First-principles data

compound; symmetry; case; functional; remark; result
MgTiB₂O₆; R-3; temperature: 300; r²SCAN+U; -; "lattice thermal conductivity in its best direction at 300 K by the Boltzmann equation in r2SCAN+U 15.37 W/(m K); mean lattice thermal conductivity with one isotope of each element at 300 K by the Boltzmann equation in r2SCAN+U 14.01 W/(m K); share of the heat-carrying phonons' scattering that is by four-phonon collisions at 300 K by the Boltzmann equation in r2SCAN+U 4.7 %; free path beyond which half of the heat is carried at 300 K by the Boltzmann equation in r2SCAN+U 25.6 nm; lattice thermal conductivity along a at 300 K by the Boltzmann equation in r2SCAN+U 15.37 W/(m K); lattice thermal conductivity along b at 300 K by the Boltzmann equation in r2SCAN+U 15.37 W/(m K)"
Mg2W3O8; P63mc; temperature: 300; r²SCAN+U; -; "lattice thermal conductivity in its best direction at 300 K by the Boltzmann equation in r2SCAN+U 23.62 W/(m K); mean lattice thermal conductivity with one isotope of each element at 300 K by the Boltzmann equation in r2SCAN+U 19.96 W/(m K); share of the heat-carrying phonons' scattering that is by four-phonon collisions at 300 K by the Boltzmann equation in r2SCAN+U 1.6 %; free path beyond which half of the heat is carried at 300 K by the Boltzmann equation in r2SCAN+U 103.2 nm; lattice thermal conductivity along a at 300 K by the Boltzmann equation in r2SCAN+U 23.62 W/(m K); lattice thermal conductivity along b at 300 K by the Boltzmann equation in r2SCAN+U 23.62 W/(m K)"
VMg₂O₃; Immm; temperature: 300, grain: 20; r²SCAN+U; without scattering by spins; "lattice thermal conductivity in its best direction at 300 K by the Boltzmann equation in r2SCAN+U 38.90 W/(m K); mean lattice thermal conductivity with one isotope of each element at 300 K by the Boltzmann equation in r2SCAN+U 36.69 W/(m K); lattice thermal conductivity along a at 300 K by the Boltzmann equation in r2SCAN+U 38.90 W/(m K); lattice thermal conductivity along b at 300 K by the Boltzmann equation in r2SCAN+U 30.96 W/(m K); lattice thermal conductivity along c at 300 K by the Boltzmann equation in r2SCAN+U 34.59 W/(m K)"
FeScB₂O₆; R-3; temperature: 300, grain: 20; r²SCAN+U; without scattering by spins; "lattice thermal conductivity in its best direction at 300 K by the Boltzmann equation in r2SCAN+U 16.37 W/(m K); mean lattice thermal conductivity with one isotope of each element at 300 K by the Boltzmann equation in r2SCAN+U 15.71 W/(m K); lattice thermal conductivity along a at 300 K by the Boltzmann equation in r2SCAN+U 16.37 W/(m K); lattice thermal conductivity along b at 300 K by the Boltzmann equation in r2SCAN+U 16.37 W/(m K); lattice thermal conductivity along c at 300 K by the Boltzmann equation in r2SCAN+U 13.85 W/(m K)"
MoCrO₃; R3c; temperature: 300; r²SCAN+U; without scattering by spins; "lattice thermal conductivity in its best direction at 300 K by the Boltzmann equation in r2SCAN+U 35.48 W/(m K); mean lattice thermal conductivity with one isotope of each element at 300 K by the Boltzmann equation in r2SCAN+U 34.07 W/(m K); lattice thermal conductivity along a at 300 K by the Boltzmann equation in r2SCAN+U 31.32 W/(m K); lattice thermal conductivity along b at 300 K by the Boltzmann equation in r2SCAN+U 31.32 W/(m K); lattice thermal conductivity along c at 300 K by the Boltzmann equation in r2SCAN+U 35.48 W/(m K)"
CuBe4CoO6; P-3m1; temperature: 300; r²SCAN+U; -; "lattice thermal conductivity in its best direction at 300 K by the Boltzmann equation in r2SCAN+U 166.58 W/(m K); mean lattice thermal conductivity with one isotope of each element at 300 K by the Boltzmann equation in r2SCAN+U 129.42 W/(m K); share of the heat-carrying phonons' scattering that is by four-phonon collisions at 300 K by the Boltzmann equation in r2SCAN+U 3.9 %; free path beyond which half of the heat is carried at 300 K by the Boltzmann equation in r2SCAN+U 75.8 nm; lattice thermal conductivity along a at 300 K by the Boltzmann equation in r2SCAN+U 166.58 W/(m K); lattice thermal conductivity along b at 300 K by the Boltzmann equation in r2SCAN+U 166.58 W/(m K)"
PtTiO4; Cmmm; temperature: 300; r²SCAN+U; -; "lattice thermal conductivity in its best direction at 300 K by the Boltzmann equation in r2SCAN+U 48.66 W/(m K); mean lattice thermal conductivity with one isotope of each element at 300 K by the Boltzmann equation in r2SCAN+U 29.59 W/(m K); share of the heat-carrying phonons' scattering that is by four-phonon collisions at 300 K by the Boltzmann equation in r2SCAN+U 5.8 %; free path beyond which half of the heat is carried at 300 K by the Boltzmann equation in r2SCAN+U 54.2 nm; lattice thermal conductivity along a at 300 K by the Boltzmann equation in r2SCAN+U 19.53 W/(m K); lattice thermal conductivity along b at 300 K by the Boltzmann equation in r2SCAN+U 19.83 W/(m K)"
Fe₂CdF₆; P4₂/mnm; temperature: 300, grain: 50; r²SCAN+U; without scattering by spins; "lattice thermal conductivity in its best direction at 300 K by the Boltzmann equation in r2SCAN+U 3.69 W/(m K); mean lattice thermal conductivity with one isotope of each element at 300 K by the Boltzmann equation in r2SCAN+U 3.39 W/(m K); lattice thermal conductivity along a at 300 K by the Boltzmann equation in r2SCAN+U 3.22 W/(m K); lattice thermal conductivity along b at 300 K by the Boltzmann equation in r2SCAN+U 3.22 W/(m K); lattice thermal conductivity along c at 300 K by the Boltzmann equation in r2SCAN+U 3.69 W/(m K)"
α-VO(SO4); P4/n; temperature: 300; r²SCAN+U; without scattering by spins; "lattice thermal conductivity in its best direction at 300 K by the Boltzmann equation in r2SCAN+U 10.65 W/(m K); mean lattice thermal conductivity with one isotope of each element at 300 K by the Boltzmann equation in r2SCAN+U 8.49 W/(m K); lattice thermal conductivity along a at 300 K by the Boltzmann equation in r2SCAN+U 10.65 W/(m K); lattice thermal conductivity along b at 300 K by the Boltzmann equation in r2SCAN+U 10.65 W/(m K); lattice thermal conductivity along c at 300 K by the Boltzmann equation in r2SCAN+U 4.06 W/(m K)"
WV₂O₈; P2₁2₁2₁; temperature: 300; r²SCAN+U; -; "lattice thermal conductivity in its best direction at 300 K by the Boltzmann equation in r2SCAN+U 1.68 W/(m K); mean lattice thermal conductivity with one isotope of each element at 300 K by the Boltzmann equation in r2SCAN+U 1.45 W/(m K); share of the heat-carrying phonons' scattering that is by four-phonon collisions at 300 K by the Boltzmann equation in r2SCAN+U 21.8 %; free path beyond which half of the heat is carried at 300 K by the Boltzmann equation in r2SCAN+U 1.5 nm; lattice thermal conductivity along a at 300 K by the Boltzmann equation in r2SCAN+U 1.68 W/(m K); lattice thermal conductivity along b at 300 K by the Boltzmann equation in r2SCAN+U 1.37 W/(m K)"
CuNa₂O₂; Immm; temperature: 300; r²SCAN+U; without scattering by spins; "lattice thermal conductivity in its best direction at 300 K by the Boltzmann equation in r2SCAN+U 30.24 W/(m K); mean lattice thermal conductivity with one isotope of each element at 300 K by the Boltzmann equation in r2SCAN+U 16.69 W/(m K); lattice thermal conductivity along a at 300 K by the Boltzmann equation in r2SCAN+U 11.23 W/(m K); lattice thermal conductivity along b at 300 K by the Boltzmann equation in r2SCAN+U 30.24 W/(m K); lattice thermal conductivity along c at 300 K by the Boltzmann equation in r2SCAN+U 8.33 W/(m K)"
PtNiO₃; R-3; temperature: 300; r²SCAN+U; without scattering by spins; "lattice thermal conductivity in its best direction at 300 K by the Boltzmann equation in r2SCAN+U 29.94 W/(m K); mean lattice thermal conductivity with one isotope of each element at 300 K by the Boltzmann equation in r2SCAN+U 26.59 W/(m K); lattice thermal conductivity along a at 300 K by the Boltzmann equation in r2SCAN+U 29.94 W/(m K); lattice thermal conductivity along b at 300 K by the Boltzmann equation in r2SCAN+U 29.94 W/(m K); lattice thermal conductivity along c at 300 K by the Boltzmann equation in r2SCAN+U 18.83 W/(m K)"